Calculated properties

| Crystal | Case | Method | Remark | Core-level C 1s binding-energy shift (relative to C bonded to H, 2 C and Ru in gaseous Ru(C6H6)(chd), 1.41, 1.42 and 2.21 Å from its heavy neighbours, after adding the adsorbate-free surface's work function) [eV] | Initial-state part of the C 1s shift (relative to C bonded to H, 2 C and Ru in gaseous Ru(C6H6)(chd), 1.41, 1.42 and 2.21 Å from its heavy neighbours, after adding the adsorbate-free surface's work function) [eV] | Final-state (screening) part of the C 1s shift (relative to C bonded to H, 2 C and Ru in gaseous Ru(C6H6)(chd), 1.41, 1.42 and 2.21 Å from its heavy neighbours, after adding the adsorbate-free surface's work function) [eV] |
|---|---|---|---|---|---|---|
| Mo(110) with half a monolayer of O adsorbed at three-fold hollows in a (2×1) pattern | C atom (bonded to H and 2 C; one of 2 alike) of intact adsorbed (benzene)(1,3-cyclohexadiene)ruthenium, coverage 0.89 per nm² | r2SCAN ΔSCF on r2SCAN+rVV10 geometries | not checked against measurements; partly dissociated, with a bond stretched by over 18%; at best metastable, as a reacted form is lower | -1.49 | 0.54 | -2.03 |